LiZrSe2 in P-3m1 / r2SCAN+rVV10 / current spin polarization P (majority minus minority): 0.00 % / root-mean-square band velocity at E_F: 5.67 10⁵ m/s / lowest intraband plasma frequency over all polarization directions: 1.80 eV / product of bulk resistivity and electron mean free path: 17.4 10⁻¹⁶ Ω m² / ρλ along the best axis: 12.5 10⁻¹⁶ Ω m² / (ρλ)_max (worst axis): 81.1 10⁻¹⁶ Ω m²
Pd2AgBi in Fm-3m, #225 / DFT-r2SCAN / current spin polarization P (majority minus minority): 0.00 % / lowest intraband plasma frequency over all polarization directions: 5.92 eV / max. eigenvalue of the ω_p tensor: 5.92 eV / product of bulk resistivity and electron mean free path: 11.9 10⁻¹⁶ Ω m² / ρλ along the best axis: 11.9 10⁻¹⁶ Ω m² / (ρλ)_max (worst axis): 11.9 10⁻¹⁶ Ω m²
ZnZr4N3 in P6_3/mmc, #194 / DFT-r2SCAN / current spin polarization P (majority minus minority): 0.00 % / lowest intraband plasma frequency over all polarization directions: 2.84 eV / max. eigenvalue of the ω_p tensor: 3.36 eV / product of bulk resistivity and electron mean free path: 18.1 10⁻¹⁶ Ω m² / ρλ along the best axis: 16.2 10⁻¹⁶ Ω m² / (ρλ)_max (worst axis): 23.8 10⁻¹⁶ Ω m²
Ta4CN in P-3m1 / DFT-r2SCAN / current spin polarization P (majority minus minority): 0.00 % / lowest intraband plasma frequency over all polarization directions: 5.18 eV / max. eigenvalue of the ω_p tensor: 6.06 eV / product of bulk resistivity and electron mean free path: 11.4 10⁻¹⁶ Ω m² / ρλ along the best axis: 9.6 10⁻¹⁶ Ω m² / (ρλ)_max (worst axis): 12.6 10⁻¹⁶ Ω m²
Li5ZnTl in R3m, #160 / DFT-r2SCAN / current spin polarization P (majority minus minority): 0.00 % / lowest intraband plasma frequency over all polarization directions: 5.92 eV / max. eigenvalue of the ω_p tensor: 6.24 eV / product of bulk resistivity and electron mean free path: 11.4 10⁻¹⁶ Ω m² / ρλ along the best axis: 11.3 10⁻¹⁶ Ω m² / (ρλ)_max (worst axis): 11.5 10⁻¹⁶ Ω m²
Sc2AsSe in P63/mmc / DFT-r2SCAN / current spin polarization P (majority minus minority): 0.00 % / lowest intraband plasma frequency over all polarization directions: 1.91 eV / max. eigenvalue of the ω_p tensor: 4.19 eV / product of bulk resistivity and electron mean free path: 17.5 10⁻¹⁶ Ω m² / ρλ along the best axis: 13.3 10⁻¹⁶ Ω m² / (ρλ)_max (worst axis): 47.9 10⁻¹⁶ Ω m²
Li3Sn4Se8 in C2/m, #12 / r2SCAN+rVV10 / current spin polarization P (majority minus minority): 0.00 % / root-mean-square band velocity at E_F: 6.49 10⁵ m/s / lowest intraband plasma frequency over all polarization directions: 2.70 eV / product of bulk resistivity and electron mean free path: 34.5 10⁻¹⁶ Ω m² / ρλ along the best axis: 27.9 10⁻¹⁶ Ω m² / (ρλ)_max (worst axis): 43.4 10⁻¹⁶ Ω m²
Ta3Nb in Fm-3m, #225 / r2SCAN+rVV10 / current spin polarization P (majority minus minority): 0.00 % / root-mean-square band velocity at E_F: 6.55 10⁵ m/s / lowest intraband plasma frequency over all polarization directions: 8.82 eV / product of bulk resistivity and electron mean free path: 4.3 10⁻¹⁶ Ω m² / ρλ along the best axis: 4.3 10⁻¹⁶ Ω m² / (ρλ)_max (worst axis): 4.3 10⁻¹⁶ Ω m²
Y5SbSe4 in Immm, #71 / DFT-r2SCAN / current spin polarization P (majority minus minority): 0.00 % / lowest intraband plasma frequency over all polarization directions: 4.37 eV / max. eigenvalue of the ω_p tensor: 5.59 eV / product of bulk resistivity and electron mean free path: 14.9 10⁻¹⁶ Ω m² / ρλ along the best axis: 12.5 10⁻¹⁶ Ω m² / (ρλ)_max (worst axis): 19.0 10⁻¹⁶ Ω m²
1T-titanium ditelluride in P-3m1, #164 / DFT-r2SCAN / current spin polarization P (majority minus minority): 0.00 % / lowest intraband plasma frequency over all polarization directions: 2.05 eV / max. eigenvalue of the ω_p tensor: 3.39 eV / product of bulk resistivity and electron mean free path: 26.7 10⁻¹⁶ Ω m² / ρλ along the best axis: 21.0 10⁻¹⁶ Ω m² / (ρλ)_max (worst axis): 58.5 10⁻¹⁶ Ω m²
Nb2Co3Si in P6_3/mmc, #194 / DFT-r2SCAN / current spin polarization P (majority minus minority): 0.00 % / lowest intraband plasma frequency over all polarization directions: 2.28 eV / max. eigenvalue of the ω_p tensor: 2.65 eV / product of bulk resistivity and electron mean free path: 15.8 10⁻¹⁶ Ω m² / ρλ along the best axis: 13.0 10⁻¹⁶ Ω m² / (ρλ)_max (worst axis): 17.8 10⁻¹⁶ Ω m²
CaRhAs2 in Pnma, #62 / r2SCAN+rVV10 / current spin polarization P (majority minus minority): 0.00 % / root-mean-square band velocity at E_F: 4.03 10⁵ m/s / lowest intraband plasma frequency over all polarization directions: 1.41 eV / product of bulk resistivity and electron mean free path: 23.7 10⁻¹⁶ Ω m² / ρλ along the best axis: 16.0 10⁻¹⁶ Ω m² / (ρλ)_max (worst axis): 95.6 10⁻¹⁶ Ω m²
SrPd in Cmcm, #63 / DFT-r2SCAN / current spin polarization P (majority minus minority): 0.00 % / lowest intraband plasma frequency over all polarization directions: 1.84 eV / max. eigenvalue of the ω_p tensor: 2.15 eV / product of bulk resistivity and electron mean free path: 61.0 10⁻¹⁶ Ω m² / ρλ along the best axis: 46.0 10⁻¹⁶ Ω m² / (ρλ)_max (worst axis): 81.7 10⁻¹⁶ Ω m²
Y2CoSi2 in C2/m, #12 / DFT-r2SCAN / current spin polarization P (majority minus minority): 18 % / lowest intraband plasma frequency over all polarization directions: 1.64 eV / max. eigenvalue of the ω_p tensor: 2.51 eV / product of bulk resistivity and electron mean free path: 29.6 10⁻¹⁶ Ω m² / ρλ along the best axis: 23.6 10⁻¹⁶ Ω m² / (ρλ)_max (worst axis): 51.7 10⁻¹⁶ Ω m²
MgNi5Be4 in P4/mmm, #123 / DFT-r2SCAN / current spin polarization P (majority minus minority): 0.00 % / lowest intraband plasma frequency over all polarization directions: 5.31 eV / max. eigenvalue of the ω_p tensor: 5.70 eV / product of bulk resistivity and electron mean free path: 11.5 10⁻¹⁶ Ω m² / ρλ along the best axis: 10.9 10⁻¹⁶ Ω m² / (ρλ)_max (worst axis): 13.0 10⁻¹⁶ Ω m²
Ca5B3N6 in Im-3m, #229 / DFT-r2SCAN / current spin polarization P (majority minus minority): 0.00 % / lowest intraband plasma frequency over all polarization directions: 1.94 eV / max. eigenvalue of the ω_p tensor: 1.94 eV / product of bulk resistivity and electron mean free path: 32.6 10⁻¹⁶ Ω m² / ρλ along the best axis: 32.6 10⁻¹⁶ Ω m² / (ρλ)_max (worst axis): 32.6 10⁻¹⁶ Ω m²
AgAsSe in Pnma, #62 / r2SCAN+rVV10 / current spin polarization P (majority minus minority): 0.00 % / root-mean-square band velocity at E_F: 3.41 10⁵ m/s / lowest intraband plasma frequency over all polarization directions: 0.52 eV / product of bulk resistivity and electron mean free path: 189.8 10⁻¹⁶ Ω m² / ρλ along the best axis: 88.4 10⁻¹⁶ Ω m² / (ρλ)_max (worst axis): 538.6 10⁻¹⁶ Ω m²
Y5SiS4 in I4/m / DFT-r2SCAN / current spin polarization P (majority minus minority): 0.00 % / lowest intraband plasma frequency over all polarization directions: 4.62 eV / max. eigenvalue of the ω_p tensor: 5.28 eV / product of bulk resistivity and electron mean free path: 16.7 10⁻¹⁶ Ω m² / ρλ along the best axis: 14.3 10⁻¹⁶ Ω m² / (ρλ)_max (worst axis): 18.2 10⁻¹⁶ Ω m²
BaCuGe in P-6m2 / DFT-r2SCAN / current spin polarization P (majority minus minority): 0.00 % / lowest intraband plasma frequency over all polarization directions: 1.41 eV / max. eigenvalue of the ω_p tensor: 5.07 eV / product of bulk resistivity and electron mean free path: 17.4 10⁻¹⁶ Ω m² / ρλ along the best axis: 12.4 10⁻¹⁶ Ω m² / (ρλ)_max (worst axis): 91.2 10⁻¹⁶ Ω m²
LiLu2Te3 in C2/m, #12 / r2SCAN+rVV10 / current spin polarization P (majority minus minority): 0.00 % / root-mean-square band velocity at E_F: 5.92 10⁵ m/s / lowest intraband plasma frequency over all polarization directions: 3.19 eV / product of bulk resistivity and electron mean free path: 24.8 10⁻¹⁶ Ω m² / ρλ along the best axis: 22.8 10⁻¹⁶ Ω m² / (ρλ)_max (worst axis): 29.6 10⁻¹⁶ Ω m²
BiIn2Te3 in P-3m1 / r2SCAN+rVV10 / current spin polarization P (majority minus minority): 0.00 % / root-mean-square band velocity at E_F: 6.96 10⁵ m/s / lowest intraband plasma frequency over all polarization directions: 4.08 eV / product of bulk resistivity and electron mean free path: 21.6 10⁻¹⁶ Ω m² / ρλ along the best axis: 20.9 10⁻¹⁶ Ω m² / (ρλ)_max (worst axis): 21.9 10⁻¹⁶ Ω m²
Ba4GaSn3 in Pmm2, #25 / r2SCAN+rVV10 / current spin polarization P (majority minus minority): 2 % / root-mean-square band velocity at E_F: 3.51 10⁵ m/s / lowest intraband plasma frequency over all polarization directions: 0.40 eV / product of bulk resistivity and electron mean free path: 65.3 10⁻¹⁶ Ω m² / ρλ along the best axis: 44.1 10⁻¹⁶ Ω m² / (ρλ)_max (worst axis): 856.7 10⁻¹⁶ Ω m²
B2 cadmium(II) oxide / DFT-r2SCAN / current spin polarization P (majority minus minority): 0.00 % / lowest intraband plasma frequency over all polarization directions: 1.11 eV / max. eigenvalue of the ω_p tensor: 1.11 eV / product of bulk resistivity and electron mean free path: 218.5 10⁻¹⁶ Ω m² / ρλ along the best axis: 218.5 10⁻¹⁶ Ω m² / (ρλ)_max (worst axis): 218.5 10⁻¹⁶ Ω m²
ScNi4Sn in F-43m, #216 / DFT-r2SCAN / current spin polarization P (majority minus minority): 0.00 % / lowest intraband plasma frequency over all polarization directions: 2.97 eV / max. eigenvalue of the ω_p tensor: 2.97 eV / product of bulk resistivity and electron mean free path: 15.6 10⁻¹⁶ Ω m² / ρλ along the best axis: 15.6 10⁻¹⁶ Ω m² / (ρλ)_max (worst axis): 15.6 10⁻¹⁶ Ω m²
Sb3Te2S2 in C2/m, #12 / r2SCAN+rVV10 / current spin polarization P (majority minus minority): 0.00 % / root-mean-square band velocity at E_F: 8.01 10⁵ m/s / lowest intraband plasma frequency over all polarization directions: 1.50 eV / product of bulk resistivity and electron mean free path: 30.3 10⁻¹⁶ Ω m² / ρλ along the best axis: 16.3 10⁻¹⁶ Ω m² / (ρλ)_max (worst axis): 128.7 10⁻¹⁶ Ω m²
In3Te2Se2 in C2/m / r2SCAN+rVV10 / current spin polarization P (majority minus minority): 0.00 % / root-mean-square band velocity at E_F: 7.95 10⁵ m/s / lowest intraband plasma frequency over all polarization directions: 2.54 eV / product of bulk resistivity and electron mean free path: 33.4 10⁻¹⁶ Ω m² / ρλ along the best axis: 26.2 10⁻¹⁶ Ω m² / (ρλ)_max (worst axis): 60.0 10⁻¹⁶ Ω m²
CsCl-type PdAl / DFT-r2SCAN / current spin polarization P (majority minus minority): 0.00 % / lowest intraband plasma frequency over all polarization directions: 8.32 eV / max. eigenvalue of the ω_p tensor: 8.32 eV / product of bulk resistivity and electron mean free path: 8.1 10⁻¹⁶ Ω m² / ρλ along the best axis: 8.1 10⁻¹⁶ Ω m² / (ρλ)_max (worst axis): 8.1 10⁻¹⁶ Ω m²
La2TeI2 in R-3m, #166 / DFT-r2SCAN / current spin polarization P (majority minus minority): 0.00 % / lowest intraband plasma frequency over all polarization directions: 0.27 eV / max. eigenvalue of the ω_p tensor: 3.36 eV / product of bulk resistivity and electron mean free path: 32.1 10⁻¹⁶ Ω m² / ρλ along the best axis: 21.6 10⁻¹⁶ Ω m² / root-mean-square band velocity at E_F: 4.53 10⁵ m/s
AcAl3 in P6_3/mmc, #194 / DFT-r2SCAN / current spin polarization P (majority minus minority): 0.00 % / lowest intraband plasma frequency over all polarization directions: 2.69 eV / max. eigenvalue of the ω_p tensor: 4.77 eV / product of bulk resistivity and electron mean free path: 24.3 10⁻¹⁶ Ω m² / ρλ along the best axis: 14.0 10⁻¹⁶ Ω m² / (ρλ)_max (worst axis): 38.8 10⁻¹⁶ Ω m²
ScRh2Sn2 in P4/nmm, #129 / DFT-r2SCAN / current spin polarization P (majority minus minority): 0.00 % / lowest intraband plasma frequency over all polarization directions: 3.41 eV / max. eigenvalue of the ω_p tensor: 4.09 eV / product of bulk resistivity and electron mean free path: 15.3 10⁻¹⁶ Ω m² / ρλ along the best axis: 13.7 10⁻¹⁶ Ω m² / (ρλ)_max (worst axis): 19.9 10⁻¹⁶ Ω m²
KHf4Se8 in R-3m / DFT-r2SCAN / current spin polarization P (majority minus minority): 0.00 % / lowest intraband plasma frequency over all polarization directions: 0.26 eV / max. eigenvalue of the ω_p tensor: 2.67 eV / product of bulk resistivity and electron mean free path: 43.7 10⁻¹⁶ Ω m² / ρλ along the best axis: 29.3 10⁻¹⁶ Ω m² / root-mean-square band velocity at E_F: 4.13 10⁵ m/s
Mg2PtSi in P6_3/mmc, #194 / DFT-r2SCAN / current spin polarization P (majority minus minority): 0.00 % / lowest intraband plasma frequency over all polarization directions: 2.55 eV / max. eigenvalue of the ω_p tensor: 5.43 eV / product of bulk resistivity and electron mean free path: 20.1 10⁻¹⁶ Ω m² / ρλ along the best axis: 15.2 10⁻¹⁶ Ω m² / (ρλ)_max (worst axis): 55.1 10⁻¹⁶ Ω m²